Simulation summary

Ag$_{2}$CuSbTe$_{4}$ (I$\bar{4}$2m) (-1% [100] uniaxial strain) was studied in r2SCAN+rVV10, where its electronic density of states near the Fermi level (within about 0.2 eV) equals 0.343 states/eV per atom, its strain-induced change in total energy equals 0.219 meV per atom and its σ (uniaxial, tension positive) equals -0.224 GPa.